Task: estimate the HSE06 ΔSCF on r2SCAN geometries result for an O atom (neighbours In at 2.02 Å (which has 5 O), In at 2.19 Å (6 O), In at 2.20 Å (7 O); 2.93 Å from the defect) at an O vacancy (charge +2; the missing O was bonded to 1 In and 3 Zn; nearest metals Zn at 1.8 Å, Zn at 2.4 Å, Zn at 2.5 Å, Zn at 2.9 Å and In at 3.2 Å) in non-crystalline In–Ga–Zn oxide with [In]:[Ga]:[Zn] = 5:1:6 (remark: not checked against measurements; a learned potential made the glass; without the cell's charged background, about 0.2 eV higher per unit of positive charge).
Answer: ΔBE(O 1s) relative to the O mean in the defect-free film -0.91 eV

Q: What does r2SCAN ΔSCF on HSE06 geometries give for an O atom (bonded to 1 H at 0.99 Å, 1 Ga at 1.96 Å, 1 Zn at 2.24 Å and 1 In at 2.47 Å; bonded to the added H; 4.0 Å into the amorphous InGa3Zn2O8 from the interface) at W on Ga's site with added H (charge +4; 2.8 Å into the amorphous InGa3Zn2O8 from the interface) in a stack of amorphous Al2O3/amorphous InGa3Zn2O8 heterostructure (remark: atoms' shifts narrowly missed their lab check; one small model of the interface; includes a wider rearrangement of the stack; a lower structure may be missing)?
A: The O 1s BE shift vs. the same atom without the defect is 2.21 eV.

Task: estimate the r2SCAN ΔSCF result for a vacancy–S defect pair (Vac_Si–S_O) in α-quartz SiO2 (charge 0, atom: O with 1 S at 1.62 Å and 1 Si at 1.69 Å, 1.5 Å from the defect) (remark: such values missed their lab check).
Answer: ΔBE(O 1s) vs. defect-free bulk 0.91 eV, initial-state contribution to the O 1s core-level shift relative to the perfect crystal 1.64 eV and final-state contribution to the O 1s core-level shift relative to the perfect crystal -0.73 eV

Task: estimate the r2SCAN ΔSCF result for an O atom (bonded to 2 Zr at 2.03 to 2.09 Å and 1 Hf at 2.05 Å; 3.8 Å into the orthorhombic Hf0.5Zr0.5O2 from the electrode's outer plane that the polarization points away from) in a stack of o-Hf0.5Zr0.5O2 layer with TiN(111) contacts on both sides and a surplus of 5.6 O atoms per nm² (remark: atoms' shifts narrowly missed their lab check; one small model of the interface; the oxide has a head-to-head domain wall; the shift's zero is unsure by a few tenths of an eV).
Answer: O 1s XPS chemical shift referenced to the mean line of atoms 3 to 5.5 Å from the metal in orthorhombic Hf0.5Zr0.5O2 -0.51 eV

Q: What does r2SCAN ΔSCF give for an O atom (neighbours Ga at 1.85 Å (which has 4 O), Ga at 1.88 Å (4 O), In at 2.20 Å (6 O)) in low-density amorphous InGaZnO4 (4.75 g/cm³) (quenched, defect-free, sample ID 6) (remark: not checked against measurements; a learned potential made the glass)?
A: The ΔBE(O 1s) relative to the O mean in the defect-free film is -0.08 eV.

Q: What does r2SCAN ΔSCF on HSE06 geometries give for an O atom (bonded to 2 Si at 1.62 to 1.64 Å with an angle of 137°; 2.7 Å from the defect's centre; 0.6 Å into the amorphous SiO2 from the interface) at interstitial H (charge +1; 1.9 Å into the Si from the interface) in a stack of Si(001) with an overlayer of SiO2 (model 2) (remark: atoms' shifts narrowly missed their lab check; one small model of the interface)?
A: The O 1s BE shift vs. the same atom without the defect is 0.85 eV.

Task: estimate the r2SCAN ΔSCF on HSE06 geometries result for an O atom (bonded to 1 Si at 1.66 Å and 1 Hf at 1.98 Å with an angle of 104°; 2.1 Å from the defect's centre; 0.7 Å into the amorphous SiO2 from the interface) at interstitial H (charge -1; 2.3 Å into the amorphous SiO2 from the interface) in a stack of (001)-oriented monoclinic HfO2 on amorphous SiO2 (remark: atoms' shifts narrowly missed their lab check; one small model of the interface; includes a wider rearrangement of the stack; atoms move off their sites; includes this model's interface dipole).
Answer: O 1s CLS vs. the average BE in the defect-free m-HfO2 interior -1.44 eV

Q: What does LAK ΔSCF on r2SCAN geometries give for an O atom (of a hydroxyl; neighbours In at 2.22 Å (which has 6 O), In at 2.29 Å (6 O), In at 2.36 Å (7 O); H at 0.971 Å; 0.97 Å from the defect) at interstitial H (charge +1; as a hydroxyl; nearest metals In at 2.7 Å, Ga at 2.7 Å, In at 2.8 Å, In at 2.8 Å and Ga at 3.2 Å) in non-crystalline In–Ga–Zn oxide with [In]:[Ga]:[Zn] = 4:2:3 (remark: a learned potential made the glass; without the cell's charged background, about 0.2 eV higher per unit of positive charge)?
A: The ΔBE(O 1s) relative to the O mean in the defect-free film is 2.13 eV.

Task: estimate the HSE06 ΔSCF result for an O atom (bonded to 2 Hf at 1.96 to 2.14 Å, 1 Ga at 2.30 Å and 1 In at 2.44 Å; 0.3 Å into the amorphous InGa3Zn2O8 from the interface) in a stack of amorphous HfO2 on amorphous InGa3Zn2O8 (remark: atoms' shifts narrowly missed their lab check; one small model of the interface).
Answer: O 1s chemical shift from the average binding energy in the bulk-like region of the amorphous InGa3Zn2O8 -0.98 eV

Q: What does RPBE ΔSCF on r2SCAN+rVV10 geometries give for an O atom (in OH; bonded to H, and to 3 W of the surface; one of 2 alike) of reacted H2O2 (split into 2 × OH (on W)) on bare W(110) (coverage 0.88 per nm²) (remark: not checked against measurements; other products may be lower)?
A: The O 1s core-level shift relative to O bonded to H and O in gas-phase H2O2 (adsorbate-free surface's work function added) is -3.46 eV.

Q: What does r2SCAN ΔSCF give for an O atom (neighbours Zn at 1.83 Å (which has 3 O), Ga at 1.85 Å (4 O), Zn at 1.95 Å (5 O); 3.48 Å from the defect) at an O vacancy (charge +2; the missing O was bonded to 1 Ga and 2 Zn; nearest metals Zn at 2.4 Å, Zn at 2.5 Å, Ga at 3.0 Å, Zn at 3.6 Å and Zn at 3.6 Å) in non-crystalline In–Ga–Zn oxide with [In]:[Ga]:[Zn] = 1:1:2 (remark: not checked against measurements; a learned potential made the glass; without the cell's charged background, about 0.2 eV higher per unit of positive charge)?
A: The ΔBE(O 1s) relative to the O mean in the defect-free film is -0.08 eV.

Q: What does r2SCAN ΔSCF give for an O–O defect pair (O_i–O_i) in monoclinic ZrO2 (charge -2, atom: O with 3 Zr at 2.08 to 2.28 Å and 4 O at 2.40 to 2.62 Å, 2.4 Å from the defect) (remark: such values missed their lab check)?
A: The O 1s binding energy shift with respect to the corresponding site in the pristine bulk is -0.92 eV, the O 1s binding energy minus its site-averaged value in the defect-free lattice is -1.15 eV, the initial-state O 1s binding-energy shift with respect to the corresponding site in the pristine crystal is -0.77 eV and the final-state relaxation contribution to the O 1s BE shift from the perfect-lattice value at the same site is -0.15 eV.